Computed values

When rutile MgF2 (P42/mnm) (-1.2% biaxial strain in the (001) plane) is calculated with DFT-PBEsol, the strain normal to the (001) plane is 0.800 %. We ran r²SCAN+D3(BJ) on RbLi3O2 (#164) and found that its mean electron effective mass is 0.53 m_e. When orthorhombic Ba2LaCu3O7 is calculated with PET-OMAD-S (machine-learned potential), the volume is 13.6 Å³/atom. When Ag5CuSn2 (Pmm2) is calculated with vdW-DF-cx, the density of states within about 0.2 eV of the Fermi level is 0.278 states/eV per atom.